{"formula": "Ba4Fe3HfO12 (barium iron hafnium oxide)", "sg": "R3m", "xc": "r²SCAN", "remark": "the magnetic order is undecided", "saturation magnetic polarisation Js [T]": 0.04, "magnetic energy difference ΔE = E_other − EFM (lowest-energy other order) [meV per magnetic atom]": -49}
{"formula": "Co2TeO6", "sg": "P2", "xc": "r²SCAN+U", "saturation magnetic polarisation Js [T]": 0.00, "magnetic energy difference ΔE = E_other − EFM (lowest-energy other order) [meV per magnetic atom]": -11}